Calculations on gaseous [PbBr2]2 with PBE0-D3(BJ) yield a dipole moment of 3.53 D, a HOMO energy of -7.63 eV, a calculated HOMO-LUMO gap of 5.29 eV, a zero-point energy of 7.6 kJ/mol, a standard entropy at 298 K of 492 J/(mol K) and a harmonic wavenumber of the strongest infrared band of 138 cm-1.

Calculations on gaseous Mo(SiH3)I3 with ωB97X-D3(BJ) yield a dipole moment of 0.75 D.

With PBE0-D3(BJ), we obtain for gaseous Mo(nPr)Cl5 a dipole moment of 4.69 D, a HOMO energy of -7.70 eV, a calculated HOMO-LUMO gap of 2.79 eV, a zero-point energy of 264.9 kJ/mol, a standard entropy at 298 K of 485 J/(mol K) and a harmonic wavenumber of the strongest infrared band of 395 cm-1.

With ωB97M-V without VV10//ωB97X-D3(BJ), we obtain for gaseous CdI2 (name: cadmium diiodide) a dipole moment of 0.01 D.

Calculations on gaseous In(OtBu)3 with PBE0-D3(BJ) yield a dipole moment of 0.01 D, a HOMO energy of -7.45 eV, a calculated HOMO-LUMO gap of 6.08 eV, a zero-point energy of 986.5 kJ/mol, a standard entropy at 298 K of 637 J/(mol K) and a harmonic wavenumber of the strongest infrared band of 1215 cm-1.

Calculations on gaseous [BCl2(SMe)]2 with PBE0-D3(BJ) yield a dipole moment of 1.82 D, a HOMO energy of -8.15 eV, a calculated HOMO-LUMO gap of 7.22 eV, a zero-point energy of 245.9 kJ/mol, a standard entropy at 298 K of 485 J/(mol K) and a harmonic wavenumber of the strongest infrared band of 718 cm-1.

With scalar-relativistic r2SCAN, we obtain for an isolated pair of neutral Fe and Ta atoms (lowest electronic state found, positive if the Ta end is positive) a dipole moment (0.3 Å apart) of -0.16 D, a dipole moment (0.35 Å apart) of 0.99 D, a dipole moment (0.4 Å apart) of -0.36 D, a dipole moment (0.45 Å apart) of -1.50 D, a dipole moment (0.5 Å apart) of 0.02 D and a dipole moment (0.6 Å apart) of 4.45 D.

Calculations on gaseous Si(tBu)4 with PBE0-D3(BJ) yield a dipole moment of 0.00 D, a HOMO energy of -7.25 eV, a calculated HOMO-LUMO gap of 7.04 eV, a zero-point energy of 1292.1 kJ/mol, a standard entropy at 298 K of 601 J/(mol K) and a harmonic wavenumber of the strongest infrared band of 3026 cm-1.

Calculations on gaseous Cu(thd) (thd: 2,2,6,6-tetramethyl-3,5-heptanedionato) with PBE0-D3(BJ) yield a dipole moment of 0.56 D, a HOMO energy of -5.82 eV, a calculated HOMO-LUMO gap of 4.56 eV, a zero-point energy of 741.5 kJ/mol, a standard entropy at 298 K of 523 J/(mol K) and a harmonic wavenumber of the strongest infrared band of 1450 cm-1.

With ωB97X-D3(BJ), we obtain for gaseous Hf(OOH)Cl3 a dipole moment of 2.51 D.

With ωB97M-V without VV10//ωB97X-D3(BJ), we obtain for gaseous GeMeF3 (name: trifluoro(methyl)germane) a dipole moment of 3.77 D.

With scalar-relativistic r2SCAN, we obtain for the neon–silver neutral-atom pair in isolation (lowest electronic state found, positive if the Ag end is positive) a dipole moment (0.5 Å apart) of 0.02 D, a dipole moment (0.6 Å apart) of -0.67 D, a dipole moment (0.7 Å apart) of -1.72 D, a dipole moment (0.8 Å apart) of -2.03 D, a dipole moment (0.9 Å apart) of -1.88 D and a dipole moment (1 Å apart) of -1.54 D.

Calculations on gaseous ZnH(CH3) with ωB97X-D3(BJ) yield a dipole moment of 0.52 D.

Calculations on gaseous MnS2 (name: manganese disulfide) with ωB97M-V without VV10//ωB97X-D3(BJ) (remark: spin-contaminated) yield a dipole moment of 0.01 D.

Calculations on gaseous NbH3Cp2 with ωB97X-D3(BJ) yield a dipole moment of 2.47 D.

Calculations on gaseous CrOF2 (name: difluorooxochromium) with ωB97M-V without VV10//ωB97X-D3(BJ) yield a dipole moment of 0.66 D.